Computed values

Within RPBE, diffusion of the Si vacancy along the coincidence interface of C54 TiSi2(001) with Ta-terminated WC-type TaN(0001) (TaN strained -1.2% and -1.8% to fit a 7:19 ratio of surface cells at 4.2° rotation, in the setting with a shortest and c longest) (remark: the same calculation in r2SCAN missed its lab check; an idealized interface) is found to have a ΔE_seg (reference: same defect in bulk TiSi2, negative = segregation favored) of -1.17 eV.

Within RPBE, diffusion of the Ti self-interstitial along the (131) twin boundary in C54 TiSi2 (a < b < c) (remark: not checked against measurements) is found to have a ΔE_seg (reference: same defect in bulk TiSi2, negative = segregation favored) of -0.89 eV.